DFT results

RuCoNi in P3m1, under biaxial strain of +3% in the (0001) plane
functional: GGA-PBEsol
density of states within about 0.2 eV of the Fermi level: 1.504 states/eV per atom
mean Fermi velocity: 2.871 10⁵ m/s
spin polarisation near the Fermi level: -18.68 %
largest spin moment on one atom: 1.425 μB
energy relative to the unstrained cell: 33.24 meV/atom
mean in-plane stress, positive in tension: 14.49 GPa

ScP2S4I in P4/mmm
functional: GGA-PBEsol
density of states within about 0.2 eV of the Fermi level: 0.271 states/eV per atom

bcc elemental iron in Im-3m
functional: WC
density of states within about 0.2 eV of the Fermi level: 0.935 states/eV per atom
mean Fermi velocity: 4.269 10⁵ m/s
spin polarisation near the Fermi level: 43.16 %
largest spin moment on one atom: 2.081 μB
experimental value: ordered moment 2.2 μB (for Fe, polarized neutron diffraction)

WCu in R-3m, on the lattice of TiCu
functional: LDA (VWN)
density of states within about 0.2 eV of the Fermi level: 0.602 states/eV per atom
mean Fermi velocity: 5.875 10⁵ m/s

La2MoFePb2 in P-4m2
functional: GGA-PBEsol
density of states within about 0.2 eV of the Fermi level: 1.429 states/eV per atom
spin polarisation near the Fermi level: -23.74 %
largest spin moment on one atom: 2.317 μB

CaSnSe2Te, two-dimensional crystal
functional: rev-vdW-DF2
density of states within about 0.2 eV of the Fermi level: 0.879 states/eV per atom

B2 IrAl in Pm-3m
functional: BLYP
remark: doubtful
density of states within about 0.2 eV of the Fermi level: 0.248 states/eV per atom

BiRuO3 in R3c
functional: r²SCAN
density of states within about 0.2 eV of the Fermi level: 0.650 states/eV per atom

PdHg2Zn in Pmm2, +1.5% biaxial strain in the (001) plane
functional: optB88-vdW
density of states within about 0.2 eV of the Fermi level: 0.366 states/eV per atom
mean in-plane stress, positive in tension: 0.508 GPa

GaSbTe3 in Immm
functional: DFT-LDA
density of states within about 0.2 eV of the Fermi level: 0.390 states/eV per atom

PdNi3GeSi3 in Pm, under biaxial strain of -2.25% in the (100) plane
functional: GGA-PBE
density of states within about 0.2 eV of the Fermi level: 0.291 states/eV per atom
energy relative to the unstrained cell: 8.951 meV/atom
mean in-plane stress, positive in tension: -4.380 GPa

Ge in Ia-3
functional: WC
density of states within about 0.2 eV of the Fermi level: 0.206 states/eV per atom